First-principles data

Within r²SCAN+rVV10, Rb<sub>2</sub>GeBr<sub>6</sub> (Fm-3m, no. 225) is found to have a 4p orbital population per Rb atom (occupied states) of 6.0, a centroid of the occupied Rb 4p PDOS (E<sub>VBM</sub> = 0) of -9.32 eV, a 4s orbital population per Ge atom (occupied states) of 1.3, a centroid of the occupied Ge 4s PDOS (E<sub>VBM</sub> = 0) of -8.81 eV, a 4p orbital population per Ge atom (occupied states) of 2.1 and a 4p orbital population per Br atom (occupied states) of 5.4.
BiPt<sub>4</sub>La<sub>2</sub>Sb<sub>3</sub> (P-4m2, no. 115) was studied in r²SCAN, where its 5p orbital population per Sb atom (occupied states) equals 3.4 and its E<sub>F</sub>-referenced center of mass of the occupied Sb 5p partial DOS equals -4.11 eV.
C<sub>14</sub>H<sub>17</sub>ClO<sub>3</sub>S (P2<sub>1</sub>, no. 4) was studied in r²SCAN+rVV10, where its 3p orbital population per S atom (occupied states) equals 4.0, its centroid of the occupied S 3p PDOS (E<sub>VBM</sub> = 0) equals -1.99 eV, its 3p orbital population per Cl atom (occupied states) equals 5.2 and its centroid of the occupied Cl 3p PDOS (E<sub>VBM</sub> = 0) equals -2.54 eV.
Within r²SCAN+U, NaUGeO5 (C2/c) is found to have a 6d orbital population per U atom (occupied states) of 1.6, a centroid of the occupied U 6d PDOS (E<sub>VBM</sub> = 0) of -3.95 eV, a 5f orbital population per U atom (occupied states) of 2.5, a centroid of the occupied U 5f PDOS (E<sub>VBM</sub> = 0) of -1.53 eV, a 4s orbital population per Ge atom (occupied states) of 0.6 and a centroid of the occupied Ge 4s PDOS (E<sub>VBM</sub> = 0) of -7.94 eV.
CdYCsCl<sub>6</sub> (P312, no. 149) was studied in r²SCAN+rVV10, where its 5p orbital population per Cs atom (occupied states) equals 6.0, its centroid of the occupied Cs 5p PDOS (E<sub>VBM</sub> = 0) equals -5.61 eV, its 4d orbital population per Y atom (occupied states) equals 1.6, its 4d orbital population per Cd atom (occupied states) equals 10, its centroid of the occupied Cd 4d PDOS (E<sub>VBM</sub> = 0) equals -6.16 eV and its 3p orbital population per Cl atom (occupied states) equals 5.6.
GaRb<sub>2</sub>CsO<sub>3</sub> (C2/m, no. 12) was studied in r²SCAN, where its 5p orbital population per Cs atom (occupied states) equals 5.9, its centroid of the occupied Cs 5p PDOS (E<sub>VBM</sub> = 0) equals -7.67 eV, its 4p orbital population per Rb atom (occupied states) equals 5.9, its centroid of the occupied Rb 4p PDOS (E<sub>VBM</sub> = 0) equals -10.27 eV, its 4s orbital population per Ga atom (occupied states) equals 0.6 and its centroid of the occupied Ga 4s PDOS (E<sub>VBM</sub> = 0) equals -5.31 eV.
Within r²SCAN+rVV10, AlBa<sub>3</sub>S<sub>5</sub> (I4/mcm, no. 140) is found to have a 5p orbital population per Ba atom (occupied states) of 6.0, an E<sub>F</sub>-referenced center of mass of the occupied Ba 5p partial DOS of -11.73 eV, a 3p orbital population per Al atom (occupied states) of 1.8, a 3p orbital population per S atom (occupied states) of 5.1 and an E<sub>F</sub>-referenced center of mass of the occupied S 3p partial DOS of -1.38 eV.
Within r²SCAN+rVV10, C18H16N2PtS2 (Cc) is found to have a 2p orbital population per C atom (occupied states) of 2.8, a centroid of the occupied C 2p PDOS (E<sub>VBM</sub> = 0) of -5.35 eV, a 3p orbital population per S atom (occupied states) of 4.3 and a centroid of the occupied S 3p PDOS (E<sub>VBM</sub> = 0) of -2.69 eV.
Within r²SCAN, Pd<sub>3</sub>Ti<sub>2</sub>Mg (P4/mmm, no. 123) is found to have a 3d orbital population per Ti atom (occupied states) of 2.8, an E<sub>F</sub>-referenced center of mass of the occupied Ti 3d partial DOS of -1.84 eV, a 4d orbital population per Pd atom (occupied states) of 9.3 and an E<sub>F</sub>-referenced center of mass of the occupied Pd 4d partial DOS of -3.70 eV.
C10H10Br2Cl4N2O2U (C2/m) was studied in r²SCAN+rVV10, where its 2p orbital population per N atom (occupied states) equals 3.5, its centroid of the occupied N 2p PDOS (E<sub>VBM</sub> = 0) equals -6.62 eV, its 1s orbital population per H atom (occupied states) equals 0.6, its centroid of the occupied H 1s PDOS (E<sub>VBM</sub> = 0) equals -6.00 eV, its 6d orbital population per U atom (occupied states) equals 1.8 and its centroid of the occupied U 6d PDOS (E<sub>VBM</sub> = 0) equals -2.44 eV.
Ca3Co4O9 (P1) was studied in r²SCAN+U, where its 3d orbital population per Co atom (occupied states) equals 6.9, its centroid of the occupied Co 3d PDOS (E<sub>VBM</sub> = 0) equals -4.36 eV, its 2p orbital population per O atom (occupied states) equals 5.2 and its centroid of the occupied O 2p PDOS (E<sub>VBM</sub> = 0) equals -2.52 eV.
Within r²SCAN, Sn<sub>2</sub>AuAg<sub>5</sub> (Pbam, no. 55) is found to have a 4d orbital population per Ag atom (occupied states) of 9.8, an E<sub>F</sub>-referenced center of mass of the occupied Ag 4d partial DOS of -5.01 eV, a 5d orbital population per Au atom (occupied states) of 9.7, an E<sub>F</sub>-referenced center of mass of the occupied Au 5d partial DOS of -4.77 eV, a 5s orbital population per Sn atom (occupied states) of 1.7 and an E<sub>F</sub>-referenced center of mass of the occupied Sn 5s partial DOS of -7.43 eV.
Pt<sub>5</sub>Ni<sub>6</sub>V (Immm, no. 71) was studied in r²SCAN, where its 3d orbital population per V atom (occupied states) equals 3.8, its E<sub>F</sub>-referenced center of mass of the occupied V 3d partial DOS equals -2.49 eV, its 3d orbital population per Ni atom (occupied states) equals 8.8, its E<sub>F</sub>-referenced center of mass of the occupied Ni 3d partial DOS equals -1.96 eV, its 5d orbital population per Pt atom (occupied states) equals 9.0 and its E<sub>F</sub>-referenced center of mass of the occupied Pt 5d partial DOS equals -3.83 eV.
Within r²SCAN+rVV10, Tl<sub>2</sub>NaPSe<sub>4</sub> (I-42m, no. 121) is found to have a 6s orbital population per Tl atom (occupied states) of 1.9, a centroid of the occupied Tl 6s PDOS (E<sub>VBM</sub> = 0) of -4.43 eV, a 6p orbital population per Tl atom (occupied states) of 1.0, a 3p orbital population per P atom (occupied states) of 2.9, a 4p orbital population per Se atom (occupied states) of 4.5 and a centroid of the occupied Se 4p PDOS (E<sub>VBM</sub> = 0) of -2.23 eV.
Within r²SCAN, Sn<sub>4</sub>Au<sub>2</sub>Pt (C2/m, no. 12) is found to have a 5p orbital population per Sn atom (occupied states) of 2.5 and an E<sub>F</sub>-referenced center of mass of the occupied Sn 5p partial DOS of -3.33 eV.
Within r²SCAN, K2Pt(CN)4I2 (P21/c) is found to have a 3p orbital population per K atom (occupied states) of 6.0, a centroid of the occupied K 3p PDOS (E<sub>VBM</sub> = 0) of -12.13 eV, a 5d orbital population per Pt atom (occupied states) of 8.3, a centroid of the occupied Pt 5d PDOS (E<sub>VBM</sub> = 0) of -4.77 eV, a 2p orbital population per C atom (occupied states) of 2.6 and a centroid of the occupied C 2p PDOS (E<sub>VBM</sub> = 0) of -3.96 eV.
Within r²SCAN+rVV10, SnTl<sub>2</sub>S<sub>3</sub> (P-1, no. 2) is found to have a 3p orbital population per S atom (occupied states) of 4.6 and a centroid of the occupied S 3p PDOS (E<sub>VBM</sub> = 0) of -2.15 eV.
Within r²SCAN, K2NiF4-type AgCs<sub>2</sub>F<sub>4</sub> (I4/mmm, no. 139) is found to have a 5p orbital population per Cs atom (occupied states) of 5.9, an E<sub>F</sub>-referenced center of mass of the occupied Cs 5p partial DOS of -7.02 eV, a 4d orbital population per Ag atom (occupied states) of 9.4, an E<sub>F</sub>-referenced center of mass of the occupied Ag 4d partial DOS of -2.98 eV, a 2p orbital population per F atom (occupied states) of 5.7 and an E<sub>F</sub>-referenced center of mass of the occupied F 2p partial DOS of -3.28 eV.
NiZrHfP (P2<sub>1</sub>/m, no. 11) was studied in r²SCAN, where its 3p orbital population per P atom (occupied states) equals 3.8 and its E<sub>F</sub>-referenced center of mass of the occupied P 3p partial DOS equals -4.40 eV.
InTa<sub>4</sub>C<sub>2</sub>As (P-6m2, no. 187) was studied in r²SCAN, where its 2p orbital population per C atom (occupied states) equals 3.3, its E<sub>F</sub>-referenced center of mass of the occupied C 2p partial DOS equals -5.34 eV, its 4s orbital population per As atom (occupied states) equals 1.5, its E<sub>F</sub>-referenced center of mass of the occupied As 4s partial DOS equals -12.42 eV, its 4p orbital population per As atom (occupied states) equals 3.6 and its E<sub>F</sub>-referenced center of mass of the occupied As 4p partial DOS equals -4.52 eV.
Within r²SCAN, ZnAg<sub>3</sub>F<sub>7</sub> (Cm, no. 8) is found to have a 4d orbital population per Ag atom (occupied states) of 9.5, a centroid of the occupied Ag 4d PDOS (E<sub>VBM</sub> = 0) of -2.07 eV, a 3d orbital population per Zn atom (occupied states) of 10, a centroid of the occupied Zn 3d PDOS (E<sub>VBM</sub> = 0) of -4.17 eV, a 2p orbital population per F atom (occupied states) of 5.7 and a centroid of the occupied F 2p PDOS (E<sub>VBM</sub> = 0) of -3.79 eV.
ReMoNa<sub>2</sub>O<sub>6</sub> (P2<sub>1</sub>/c, no. 14) was studied in r²SCAN+U, where its 4d orbital population per Mo atom (occupied states) equals 3.9, its centroid of the occupied Mo 4d PDOS (E<sub>VBM</sub> = 0) equals -3.77 eV, its 5d orbital population per Re atom (occupied states) equals 4.0, its centroid of the occupied Re 5d PDOS (E<sub>VBM</sub> = 0) equals -6.37 eV, its 2p orbital population per O atom (occupied states) equals 4.9 and its centroid of the occupied O 2p PDOS (E<sub>VBM</sub> = 0) equals -4.43 eV.
Within r²SCAN+rVV10, TlHBr (Immm, no. 71) is found to have a 6s orbital population per Tl atom (occupied states) of 1.9, a centroid of the occupied Tl 6s PDOS (E<sub>VBM</sub> = 0) of -3.64 eV, a 6p orbital population per Tl atom (occupied states) of 0.8, a 1s orbital population per H atom (occupied states) of 1.0, a centroid of the occupied H 1s PDOS (E<sub>VBM</sub> = 0) of -5.79 eV and a 4p orbital population per Br atom (occupied states) of 5.4.
Within r²SCAN, In<sub>2</sub>Mg<sub>3</sub>Ca<sub>4</sub> (P-3m1, no. 164) is found to have a 5s orbital population per In atom (occupied states) of 1.6, an E<sub>F</sub>-referenced center of mass of the occupied In 5s partial DOS of -5.39 eV, a 5p orbital population per In atom (occupied states) of 3.7 and an E<sub>F</sub>-referenced center of mass of the occupied In 5p partial DOS of -1.43 eV.